{"formula": "nitrogen at the Σ27 (115)[1-10] symmetric tilt boundary in face-centered cubic copper", "case": "solute concentration at the boundary of 1 atom/1.00 nm²", "xc": "r²SCAN", "remark": "not checked against measurements", "ΔEFS, interstitial solute from bulk Cu to the cleaved surface, solute not relocated after cleavage (negative if bound) [eV]": -0.84}
{"formula": "H segregant at the Ta-terminated Cu(111)/WC-type TaN(0001) coincidence interface", "case": "1 solute per 0.66 nm², 4:3 surface unit cell match, twist angle 30°, TaN strain -0.6% and -0.6%", "xc": "r²SCAN", "remark": "not checked against measurements; an idealized interface, with no sites tried inside the TaN; the host has moments that may be an artifact; the conductor would break within itself first", "free-surface segregation energy (interstitial, bulk Cu reference, solute on the TaN fracture face, negative = binding) [eV]": -1.88}